First-principles data

Cu2O(100) with 5.6 bridging OH per nm² (a model of copper's native oxide), reaction C4H9S* + H2 → BuSH + H* at a full inhibitor layer of butanethiol (bound by BuSH + OH* → C4H9S* + H2O; 5.6 per nm²), 1.43 nm² cell, gas at 10 Pa | transition-state theory on r2SCAN+rVV10 (remark: this method missed its lab check on layers' densities and losses; a higher saddle may lie on the way) | decadic logarithm of the reverse reaction rate constant, k in s⁻¹, at 250 °C 7.7 | log10 γ (γ = reaction probability per collision) at 250 °C -18.1
the gas-phase dissociation BiBr2 → BiBr + Br | PBE0-D3(BJ)//ωB97X-D3(BJ) (remark: not checked against measurements) | bond dissociation energy at 0 K 2.33 eV